DFT results

## vanadium nitride (V2N) in P-31m, Mg impurity, chemical potentials bounded by the elemental phases or spontaneous vacancy formation, competing compounds not considered
PBEsol on r²SCAN geometries results
remark: the same calculation in r2SCAN missed its lab check
equilibrium Ea for V-vacancy-assisted diffusion from the ground-state site, V-rich: 5.58 eV
activation energy for V-vacancy-mediated diffusion at equilibrium under N-rich conditions, referenced to the most stable site: 3.89 eV